Calculated properties

According to HSE12s, MnAgTl2Te4 (I-42m) has an electronic density of states near the Fermi level (within about 0.2 eV) of 0.333 states/eV per atom, a spin polarisation of the electronic states near the Fermi level of -29.30 % and a largest local magnetic moment (spin contribution) of 4.700 μB.

According to HLE17, Y2Pt2In (P4/mbm) (+1.5% biaxial strain in the (001) plane) (remark: doubtful) has an electronic density of states near the Fermi level (within about 0.2 eV) of 0.541 states/eV per atom.

At the r2SCAN level, Al3Cu3SeS5 (P31m) shows an average electron effective mass of 0.31 m0.

According to PET-OMat-S (machine-learned potential), Ta4VW (Pmma) has a ΔE_f of 0.0 eV/atom.

At the PET-OMAD-S (machine-learned potential) level, Ga2Al2PAs3 (P3m1) (+1% uniaxial strain along [0001]) shows a strain energy of 0.929 meV/atom and a longitudinal stress in uniaxial tension (+) or compression (−) of 1.332 GPa.

At the MACE-MPA-0 (machine-learned potential) level, Sr2LiAl7 (P-4m2) shows a compression modulus of 49 GPa.

According to PBEsol, Fe5GaAl2 (I4/mmm) has a volume of 11 Å3/atom.

Experimentally, CuGaTe2 (I-42d) has a formation enthalpy of -168.2 kJ/mol. According to r2SCAN, CuGaTe2 (I4/mcm) has a ΔE_f of 0.1 eV/atom.